Q: What does PBEsol + Kubo-Greenwood give for random substitution of copper by molybdenum in Cu in Fm-3m, No. 225 (c = 12.0/100 per lattice site, FM starting guess, static ions, averaged over current directions) (remark: relaxed without spin)?
A: The residual resistivity ρ_↑ of the spin channel parallel to the initial magnetic moments is 270 micro-ohm cm and the residual resistivity ρ_↓ of the spin channel antiparallel to the initial magnetic moments is 270 micro-ohm cm.